{"formula": "NaBiSO", "sg": "I41md", "xc": "r²SCAN", "remark": "doubtful: the cell and its end members may not have kept one structure", "formation energy referenced to the I41/amd phases of NaBiS2 and NaBiO2 [meV atom⁻¹]": 133.2}